{"compound": "Ti2CoGa3", "space_group": "P63/mmc", "system": "(10-10) surface, 13.0 Å film", "method": "r²SCAN", "mean nearest-neighbor separation [Å]": 2.564, "film thickness measured between the outermost atomic centers [Å]": 11.98, "shortest interatomic distance [Å]": 2.434}
{"compound": "HfTa2Zr3GaBi2", "space_group": "Amm2", "method": "vdW-DF3-opt2", "remark": "doubtful: it includes the strain energy of another functional's geometry", "excess enthalpy over a mechanical mixture of P-62m Hf3Zr3GaBi2 and P-62m Ta3Zr3GaBi2 [meV atom⁻¹]": -2.800}
{"compound": "NbVB (niobium vanadium boride)", "space_group": "I4/mmm, no. 139", "system": "neutral Nb-site vacancy, 30-atom host supercell, chemical potentials taken from the elemental phases", "method": "vdW-DF3-opt1", "remark": "doubtful: it includes the strain energy of another functional's geometry", "E_form [eV]": 5.85}
{"compound": "m-LaNbO4", "system": "Ru substituting for Nb, 12.5% Ru doping", "method": "r²SCAN", "net magnetic moment of the simulation cell (spin only) [Bohr magnetons]": 1, "maximum site-projected spin moment [Bohr magnetons]": 0.540}
{"compound": "ordered MgSi0.5Ge0.5PAs", "space_group": "C2, no. 5", "method": "LDA", "remark": "doubtful: it includes the strain energy of another functional's geometry", "excess enthalpy over a mechanical mixture of I212121 MgSiPAs and I212121 MgGePAs [meV atom⁻¹]": -0.562}
{"compound": "Mg-Zn-Al compound Mg5Zn4Al4", "space_group": "P-1, no. 2", "system": "neutral antisite Al on the Zn sublattice, 26-atom supercell", "method": "optB88-vdW", "average DOS within approximately ±0.4 eV of the Fermi level [states/eV per atom]": 0.394}
{"compound": "Bi4V2O11 (bismuth vanadium oxide)", "space_group": "P-1, no. 2", "system": "Mo substituting for vanadium, 1 out of 4", "method": "r²SCAN", "net magnetic moment of the simulation cell (spin only) [Bohr magnetons]": 1}
{"compound": "Ni6AgBi", "space_group": "P4/mmm", "method": "r²SCAN", "density [g/cm3]": 10.78, "mean nearest-neighbor separation [Å]": 2.583, "lattice constant a [Å]": 5.245, "c [Å]": 3.747, "average nearest-neighbor distance around Ni (CN = 12) [Å]": 2.632}
{"compound": "ordered Bi2S1.5Se1.5(110) surface", "space_group": "Pmc2_1, no. 26", "system": "7.8 Å slab", "method": "HSEsol", "calculated minimum direct band gap [eV]": 1.704}
{"compound": "NaLiZnSe2", "space_group": "C2/m", "system": "(010) surface, 6.1 Å film", "method": "HSE06", "surface formation energy [J/m2]": 0.50}
{"compound": "Sr-Ag-Zn compound SrAg4Zn", "space_group": "P-6m2, no. 187", "method": "r2SCAN-L", "average DOS within approximately ±0.4 eV of the Fermi level [states/eV per atom]": 0.400}
{"compound": "GdPdSb2", "space_group": "P4/nmm", "system": "(101) surface, 8.0 Å film", "method": "HSE06", "calculated bandgap energy [eV]": 0.00}